InMnGaF6 (space group P312), +3% biaxial strain in the (0001) plane by HSE06+SOC -> maximum site-projected spin moment 4.657 μ_B, max. abs. orbital moment on a single atom 0.000 μ_B
Cs2VMnF6 (space group Fm-3m) by hybrid DFT (HSE06) -> maximum site-projected spin moment 4.516 μ_B